Calculated properties

We ran HSE06 on r²SCAN geometries on a Ga atom (bonded to 4 O; 2.84 Å from the defect) at interstitial H (charge -1; as H on metal; nearest metals In at 1.7 Å, Ga at 2.8 Å, Ga at 3.5 Å and Zn at 3.7 Å) in a-InGaZnO4 (low density, 4.75 g/cc) (remark: such values missed their lab check; a learned potential made the glass; usually not the lowest form at this charge; the sign means little, as η is near 1) and found that its ⁷¹Ga quadrupolar coupling constant C_Q is 23.4 MHz.
When Zn-substituted wurtzite BeO (4.17% cation-site substitution) (fully relaxed, single Be46Zn2O48 SQS, single domain) is calculated with LDA (remark: not checked against measurements), the d33 is 1.3 pm/V, the d31 is -0.7 pm/V, the d15 is -1.0 pm/V and the film piezoelectric modulus d33,f under substrate clamping, along c is 1.01 pm/V.
We ran GGA-PBEsol on the V adatom on Si-terminated C40 VSi2(10-12) (ideal cut, lowest-energy termination) (remark: the same calculation in r2SCAN missed its lab check on pure metals' adatoms; a lower path may exist; uses lower magnetic states in which it wasn't relaxed; this ideal face wouldn't be stable in equilibrium) and found that its E_m (∥ [010]) is 1.16 eV, its effective diffusion barrier along [010], formation energy plus migration barrier, stoichiometric crystal at 300 °C is 2.49 eV, its saddle-point energy for migration along [010] relative to the path's lowest metastable state is 0.94 eV, its hopping barrier across [010] is 1.55 eV and its Q_⊥ (E_f + E_m) for diffusion perpendicular to [010], stoichiometric crystal at 300 °C is 2.88 eV.
When the second intermediate in the aqueous cleavage of the Si-N bond of SiCl(OH)2-NHSiH3 (a cluster model of nitride with leftover Cl) by water (3 further explicit waters, in pure water, associative path; at this point: adduct) is calculated with B3LYP-D4/C-PCM, the d(Si–N) for the bond to the leaving group is 1.759 Å.
We ran r²SCAN+rVV10 on wurtzite ZnO with Be on 8.33% of the cation sites ((0001) film at -1% biaxial strain, one quasi-random Zn44Be4O48 cell) (remark: this method missed its lab check) and found that its electronic dielectric constant in the basal plane is 4.16 and its ε_zz^∞ (z ∥ c) is 4.28.
When the reaction MoF5* → MoF4* + F* on Mo/N-terminated β-Mo2N(001) is calculated with harmonic transition-state theory on r²SCAN+rVV10//rev-vdW-DF2 (remark: the same calculation in rev-vdW-DF2 missed its lab check on barriers; may include the slab's own magnetism; it probably has a faster way to split), the log10 of the forward rate constant in s⁻¹ at 200 °C is 2.5, the log10 of the forward rate constant in s⁻¹ at 300 °C is 4.4, the log10 of the forward rate constant in s⁻¹ at 400 °C is 5.7, the log10 of the reverse reaction rate per site in s⁻¹ at unit coverages and 300 °C is 1.1 and the log10 of the reaction probability per gas-surface collision at 300 °C is 0.0.
When the loss of H⁻ from CoHF2 on gas-phase electron attachment to leave neutral CoF2 is calculated with PBE0-D3(BJ)//ωB97X-D3(BJ) (remark: not checked against measurements), the thermochemical reaction threshold ΔE(0 K) is 0.59 eV.
We ran HSE06-D3//r²SCAN+rVV10 on an amorphous Si2N2O surface (NH2: 1.7 nm⁻², OH: 3.4 nm⁻², NH: 3.4 nm⁻²) with adsorbed HfI4 (associative (non-dissociative) adsorption at 0.85 nm⁻²) (remark: not checked against measurements; one small patch, and a learned potential made the glass; the surface is metastable, as it has a lower form; a bond of the surface opens) and found that its ΔE_ads (negative means binding) is -1.93 eV.
When a surface Ir atom (bonded to 9 Ir, and to B of the adsorbate; 0.1 Å above the adsorbate-free surface's top heavy atom) beside reacted BCl3 (split into BCl2 (on Ir) and Cl (on Ir)) on clean Ir(111) surface (surface concentration Γ = 0.98 nm⁻²) is calculated with r²SCAN ΔSCF on r²SCAN+rVV10 geometries (remark: its lab check passed, but had no case like this; other products may be lower), the binding energy of the Ir 4f7/2 photoemission line (zero at the Fermi level, calibrated using one measured line) is 60.58 eV, the Ir 4f7/2 CLS relative to the substrate component is -0.23 eV, the Ir 4f7/2 CLS in the initial-state approximation, relative to the substrate peak is -0.50 eV and the final-state contribution to the Ir 4f7/2 core-level shift relative to the substrate peak is 0.27 eV.
When Lu-substituted wurtzite AlN (4.17% cation-site substitution) (fully relaxed, single Al46Lu2N48 SQS, single domain) is calculated with r²SCAN+rVV10 (remark: not checked against measurements), the e33 is 1.58 C/m², the e31 is -0.62 C/m², the e15 is -0.32 C/m² and the e31,f is -1.11 C/m².
We ran transition-state theory on rev-vdW-DF2//r²SCAN+rVV10 on the reaction RuCp2 → C10H9Ru* + H* (by C-H scission, with the H going to the surface's N; RuCp2 = bis(cyclopentadienyl)ruthenium) at a full inhibitor layer of butylphosphonic acid (bound by BuPO3H2 → PC4H10O3* + ½ H2; 5.6 per nm²), less one molecule per cell, on bare TiN(100) slab (supercell area 1.78 nm², p_gas = 10 Pa) (remark: not checked against measurements; a structure isn't fully relaxed; from a constrained structure, not a true saddle; the final products' energy is unknown; with estimated vibrations) and found that its log10 of the site-normalized net reaction rate in s⁻¹ at 150 °C, with competing channels neglected is -54.9, its log10 of the site-normalized net reaction rate in s⁻¹ at 250 °C, with competing channels neglected is -44.3 and its log10 of the site-normalized net reaction rate in s⁻¹ at 350 °C, with competing channels neglected is -37.1.
When a zirconium interstitial in 4H-SiC (lowest-energy state along the hop path) is calculated with HSE06 (remark: not checked against measurements), the P_min (q = +4, E_F at VBM), lowest principal value of the elastic dipole tensor P_ij (P > 0 for expansion) is 18.2 eV, the elastic dipole tensor, middle principal component, q = +4, E_F at VBM, positive if the defect expands the lattice is 36.7 eV and the most positive principal value of the elastic dipole tensor for charge state +4, Fermi level pinned at the VBM (positive for an expansive defect) is 36.7 eV.
When the V_Rh–H complex in RhSi (space group Pnma, orthorhombic) (H coordination: 1 Rh + 1 Si, incl. E_f of the Rh vacancy, μ_H from H2(g), μ_Rh from elemental Rh) is calculated with PBEsol on rescaled r²SCAN geometries (remark: not checked against measurements), the E_sol (no ZPE) is 2.98 eV and the energy of dissolution (r2SCAN ZPVE included) is 3.05 eV.
We ran transition-state theory on rev-vdW-DF2//r²SCAN+rVV10 on the reaction HfCpCl3 → C5H4Cl3Hf* + H* (by C-H scission; HfCpCl3 = trichloro(cyclopentadienyl)hafnium) at a full inhibitor layer of bis(dimethylamino)dimethylsilane (bound by SiMe2(NMe2)2 → SiC4H12N* + C2H6N*; 1.3 per nm²) on clean W(110) surface (supercell area 1.48 nm², p_gas = 10 Pa) (remark: not checked against measurements; assumes that the H is carried off; the inhibitors move aside, over an unknown barrier; with estimated vibrations) and found that its log10 of the site-normalized net reaction rate in s⁻¹ at 150 °C, with competing channels neglected is -14.3, its log10 of the site-normalized net reaction rate in s⁻¹ at 250 °C, with competing channels neglected is -11.9 and its log10 of the site-normalized net reaction rate in s⁻¹ at 350 °C, with competing channels neglected is -10.2.
When an O atom (bonded to 2 In and 2 Zn; 2.70 Å from the defect) at an O vacancy (charge 0; the missing O was bonded to 2 In and 1 Zn; nearest metals In at 1.4 Å, In at 2.1 Å, Zn at 2.2 Å, In at 3.2 Å and Zn at 3.3 Å) in amorphous In-Ga-Zn oxide (In:Ga:Zn = 5:1:3) is calculated with r²SCAN (remark: not checked against measurements; a learned potential made the glass; with the core hole its sign may differ), the ΔE_B(O 1s, initial state) with respect to the pristine-film O average is 0.07 eV and the change in the atom's initial-state O 1s binding energy on introducing the defect is 0.23 eV.
When the fcc Cu(111) / 3 atomic planes of Ta-terminated rock-salt TaN(111) / hcp Ru(0001) junction (bottom/middle/top, surface cell ratio 13:9:12, ε_max = 1.4%, in-plane rotation of close-packed rows between adjacent crystals 14° (lower interface), 30° (upper interface)) is calculated with r²SCAN (remark: an idealized interface), the lower-interface interlayer spacing, Cu–TaN is 2.18 Å, the minimum Cu-N distance at the interface between the lower Cu and the TaN is 3.36 Å and the minimum Cu-Ta distance at the interface between the lower Cu and the TaN is 2.46 Å.